DFT results

Formula & Method & Remark & Result \\
\hline
Ca$_{3}$Ru deposited on amorphous SiO$_{2}$ & r2SCAN with HSE06 band edges & a learned potential made the glass; doubtful & p-type barrier height 6.216 eV \\
amorphous Sc$_{0.5}$Y$_{0.5}$O$_{1.09}$N$_{0.27}$/GaN insulator-semiconductor interface & r2SCAN with hybrid band edges & a learned potential made the glass & barrier height for holes going from the semiconductor to the insulator -0.096 eV \\
amorphous Ga$_{0.8}$B$_{0.2}$O$_{0.91}$N$_{0.39}$/GaN insulator-semiconductor interface & r2SCAN with hybrid band edges & a learned potential made the glass & barrier height for holes going from the semiconductor to the insulator -0.153 eV \\
Sb (0001) deposited on Bi$_{2}$Se$_{3}$ (0001) & r2SCAN+rVV10 with HSE06 band edges & this method failed a lab check: a barrier's change between two metals on one substrate & p-type barrier height 1.18 eV \\
crystalline Hf$_{3}$MoN$_{4}$ deposited on amorphous Al$_{2}$O$_{3}$ & r2SCAN with HSE06 band edges & a learned potential made the glass; doubtful & p-type barrier height 3.33 eV \\
amorphous Al$_{0.5}$Y$_{0.5}$O$_{1.29}$N$_{0.14}$/GaN insulator-semiconductor interface & r2SCAN with hybrid band edges & a learned potential made the glass & barrier height for holes going from the semiconductor to the insulator 0.594 eV \\
amorphous Si$_{0.7}$Al$_{0.3}$O$_{1.85}$/GaN insulator-semiconductor interface & r2SCAN with hybrid band edges & a learned potential made the glass & barrier height for holes going from the semiconductor to the insulator 1.79 eV \\
Al$_{3}$W deposited on amorphous HfO$_{2}$ & r2SCAN with HSE06 band edges & a learned potential made the glass; doubtful & p-type barrier height 4.417 eV \\
CdSi$_{3}$ deposited on amorphous Al$_{2}$O$_{3}$ & r2SCAN with HSE06 band edges & a learned potential made the glass; doubtful & p-type barrier height 4.298 eV \\
crystalline IrV on amorphous Al2O3 with 7 O/nm² between them & r2SCAN with HSE06 band edges & a learned potential made the glass; doubtful & p-type barrier height 3.031 eV \\
Mo$_{3}$Mn deposited on amorphous Al$_{2}$O$_{3}$ & r2SCAN with HSE06 band edges & a learned potential made the glass; doubtful & p-type barrier height 4.501 eV \\
amorphous Y$_{0.7}$Nb$_{0.3}$O$_{1.8}$/4H-SiC insulator-semiconductor interface & r2SCAN with hybrid band edges & a learned potential made the glass & barrier height for holes going from the semiconductor to the insulator 2.484 eV \\
Re$_{3}$Bi deposited on amorphous ZrO$_{2}$ & r2SCAN with HSE06 band edges & a learned potential made the glass; doubtful & p-type barrier height 3.483 eV \\
crystalline Ir on amorphous HfO2 with 7 O/nm² between them & r2SCAN with HSE06 band edges & a learned potential made the glass; doubtful & p-type barrier height 1.743 eV \\
amorphous Hf$_{0.8}$Nb$_{0.2}$O$_{2.1}$/GaN insulator-semiconductor interface & r2SCAN with hybrid band edges & a learned potential made the glass & barrier height for holes going from the semiconductor to the insulator 0.941 eV \\
amorphous Hf$_{0.8}$Y$_{0.2}$O$_{1.38}$N$_{0.35}$/4H-SiC insulator-semiconductor interface & r2SCAN with hybrid band edges & a learned potential made the glass & barrier height for holes going from the semiconductor to the insulator 1.186 eV \\
In3Cr on amorphous HfO2 & r2SCAN with HSE06 band edges & a learned potential made the glass; doubtful & p-type barrier height 4.05 eV \\
crystalline TiZr deposited on amorphous Al$_{2}$O$_{3}$, interfacial oxygen 2 nm⁻² & r2SCAN with HSE06 band edges & a learned potential made the glass; doubtful & p-type barrier height 4.609 eV \\
amorphous Zn0.8La0.2O1.1 on GaN & r2SCAN with hybrid band edges & a learned potential made the glass & barrier height for holes going from the semiconductor to the insulator 0.254 eV \\
La$_{3}$Hf deposited on amorphous SiO$_{2}$ & r2SCAN with HSE06 band edges & a learned potential made the glass; doubtful & p-type barrier height 6.059 eV \\
crystalline Zr$_{3}$AlC$_{4}$ deposited on amorphous ZrO$_{2}$, interfacial oxygen 2 nm⁻² & r2SCAN with HSE06 band edges & a learned potential made the glass; doubtful & p-type barrier height 4.337 eV \\
crystalline HfTi deposited on amorphous Al$_{2}$O$_{3}$ & r2SCAN with HSE06 band edges & a learned potential made the glass; doubtful & p-type barrier height 4.758 eV \\
crystalline PdRu deposited on amorphous ZrO$_{2}$ & r2SCAN with HSE06 band edges & a learned potential made the glass; doubtful & p-type barrier height 3.256 eV \\
crystalline Au on amorphous ZrO2 & r2SCAN with HSE06 band edges & a learned potential made the glass; doubtful & p-type barrier height 2.879 eV \\
largely disordered IrSr on amorphous Al2O3 & r2SCAN with HSE06 band edges & a learned potential made the glass; doubtful & p-type barrier height 5.17 eV \\
crystalline AlCu deposited on amorphous HfO$_{2}$ & r2SCAN with HSE06 band edges & a learned potential made the glass; doubtful & p-type barrier height 4.291 eV \\
crystalline Cr$_{3}$Al deposited on amorphous Al$_{2}$O$_{3}$, interfacial oxygen 2 nm⁻² & r2SCAN with HSE06 band edges & a learned potential made the glass; doubtful & p-type barrier height 4.255 eV \\
amorphous Ta$_{0.9}$Ge$_{0.1}$O$_{2.45}$/GaN insulator-semiconductor interface & r2SCAN with hybrid band edges & a learned potential made the glass & barrier height for holes going from the semiconductor to the insulator 1.337 eV \\
crystalline AlCr on amorphous ZrO2 with 2 O/nm² between them & r2SCAN with HSE06 band edges & a learned potential made the glass; doubtful & p-type barrier height 4.05 eV \\
Ti3Tc on amorphous Al2O3 & r2SCAN with HSE06 band edges & a learned potential made the glass; doubtful & p-type barrier height 4.60 eV \\
largely disordered AlHf deposited on amorphous HfO$_{2}$, interfacial oxygen 4.5 nm⁻² & r2SCAN with HSE06 band edges & a learned potential made the glass; doubtful & p-type barrier height 4.505 eV \\
amorphous Zr$_{0.7}$Nb$_{0.3}$O$_{1.31}$N$_{0.56}$/4H-SiC insulator-semiconductor interface & r2SCAN with hybrid band edges & a learned potential made the glass & barrier height for holes going from the semiconductor to the insulator 1.125 eV \\